First-principles data

According to r²SCAN, hexagonal BaPbP (barium lead phosphide) in P-6m2, #187 (lattice parameters set to SrPbP values) has a mean density of states in a window of roughly ±0.2 eV centred on E_F of 0.317 states/eV per atom and an average band velocity magnitude at E_F of 6.601 10⁵ m/s.
According to PBE+U, orthorhombic MnMgGeO4 in Pnma, #62 has a lattice parameter along the a axis of 10.78 Å, a b-axis length of 6.243 Å and a c lattice constant of 5.009 Å.
According to PBE+D3, cubic Ca3PCl3 (+3.6% shear deformation between [110] and [001]) has a theoretical minimum direct band gap of 1.683 eV.
At the SCAN level, tetragonal HfTiO4 (hafnium titanium oxide) in I-4m2, #119 (remark: doubtful) shows an electron effective mass m* of 0.81 m_0.